Calculated properties

With MACE-MPA-0 (machine-learned potential), we obtain for CuZnCr$_{4}$O$_{8}$ (I$\bar{4}$m2, #119) (remark: doubtful) a shear modulus (Hill average) of 47.00 GPa, a Young's modulus (Hill average) of 128.2 GPa, a Poisson's ratio (Hill average) of 0.364, a longitudinal speed of sound in a polycrystal of 6.538 km/s, a transverse speed of sound in a polycrystal of 3.026 km/s and an elastic Debye temperature of 459.9 K.
Calculations on Cd5SeTe4 (Imm2) with PET-OMat-S (machine-learned potential) yield a shear modulus (Hill average) of 13.80 GPa, a Young's modulus (Hill average) of 36.69 GPa, a Poisson's ratio (Hill average) of 0.329, a longitudinal speed of sound in a polycrystal of 3.148 km/s, a transverse speed of sound in a polycrystal of 1.589 km/s and an elastic Debye temperature of 162.2 K.
Calculations on lithium bromide (LiBr) (Fm$\bar{3}$m, #225) (constrained to the LiCl lattice) with PET-MAD-S 1.6 (machine-learned potential) yield a shear modulus (Hill average) of 35.50 GPa, a Young's modulus (Hill average) of 89.69 GPa, an elastic constant C11 of 121.5 GPa, an elastic constant C12 of 33.92 GPa, an elastic constant C44 of 30.84 GPa and a Poisson's ratio (Hill average) of 0.263. When unstrained LiBr (NaCl structure, Fm-3m) is measured, the Young's modulus is 37.67 GPa (polycrystal, 298 K, Voigt-Reuss-Hill average of single-crystal constants, from single-crystal elastic constants). When unstrained LiBr (rock salt, Fm-3m) is measured, the shear modulus is 15.06 GPa (295 K, Hill average of single-crystal elastic constants, ultrasonic pulse) and the Poisson's ratio is 0.253 (295 K, Hill average of single-crystal elastic constants, ultrasonic pulse).
Calculations on YSc2N3 (C2/m) with MACE-MPA-0+D3(BJ) (machine-learned potential) yield a shear modulus (Hill average) of 149.1 GPa and a Young's modulus (Hill average) of 352.2 GPa.
With PET-OMat-S+D3(BJ) (machine-learned potential), we obtain for Al3As2Sb (C2221) a shear modulus (Hill average) of 35.43 GPa, a Young's modulus (Hill average) of 90.19 GPa, a highest zone-centre vibration of the computed cell of 375.1 cm⁻¹, an energy relative to the I-4m2 order of -7.444 meV/atom, a Poisson's ratio (Hill average) of 0.273 and a Vickers hardness (empirical estimate) of 5.349 GPa.
Calculations on Sn$_{3}$Si$_{5}$ (Pm, #6) with DFT (PBE) yield a shear modulus (Hill average) of 39.77 GPa, a Young's modulus (Hill average) of 98.00 GPa, a Poisson's ratio (Hill average) of 0.232, a Vickers hardness (empirical estimate) of 6.006 GPa, a longitudinal speed of sound in a polycrystal of 5.346 km/s and a transverse speed of sound in a polycrystal of 3.158 km/s.
With GFN1-xTB (tight binding), we obtain for Sn2GeSi5 (Cm) a shear modulus (Hill average) of 30.65 GPa, a Young's modulus (Hill average) of 77.06 GPa, a Poisson's ratio (Hill average) of 0.257, a Vickers hardness (empirical estimate) of 4.628 GPa, a longitudinal speed of sound in a polycrystal of 4.937 km/s and a transverse speed of sound in a polycrystal of 2.823 km/s.
With DFT-LDA, we obtain for cubic lead(II) titanate (optimized from Pm-3m input geometry) a shear modulus (Hill average) of 105.9 GPa, a Young's modulus (Hill average) of 271.5 GPa, a Poisson's ratio (Hill average) of 0.282, a longitudinal speed of sound in a polycrystal of 6.367 km/s and a transverse speed of sound in a polycrystal of 3.511 km/s. Experiment gives PbTiO3 (P4mm) a Young's modulus of 81 GPa (298 K). Experiment gives PbTiO3 (phase not stated) a Poisson's ratio of 0.2 (approximate, ceramic with PbTiO3 main phase).
Calculations on Ca$_{2}$TiVO$_{6}$ (P4/mmm, #123) with PET-OMat-S (machine-learned potential) yield a shear modulus (Hill average) of 61.67 GPa, a Young's modulus (Hill average) of 165.5 GPa, an elastic constant C11 of 287.8 GPa, an elastic constant C12 of 114.8 GPa, an elastic constant C13 of 118.5 GPa and an elastic constant C33 of 286.8 GPa.
With SevenNet-0 (machine-learned potential), we obtain for Co$_{2}$PAs$_{2}$Cl (P2$_{1}$, #4) a shear modulus (Hill average) of 47.58 GPa and a Young's modulus (Hill average) of 121.9 GPa.
Calculations on Al$_{2}$PSb (P$\bar{4}$m2, #115) (constrained to the Al$_{2}$AsSb lattice) with DFT (PBEsol) yield a shear modulus (Hill average) of 34.81 GPa, a Young's modulus (Hill average) of 85.38 GPa, an elastic constant C11 of 104.5 GPa, an elastic constant C12 of 16.64 GPa and an elastic constant C13 of 35.30 GPa.
With PET-OMat-S (machine-learned potential), we obtain for Au$_{2}$CuInSn$_{4}$ (P2/m, #10) a shear modulus (Hill average) of 9.73 GPa, a Young's modulus (Hill average) of 27.49 GPa, a Poisson's ratio (Hill average) of 0.412, a longitudinal speed of sound in a polycrystal of 2.699 km/s, a transverse speed of sound in a polycrystal of 1.043 km/s and an elastic Debye temperature of 121.6 K.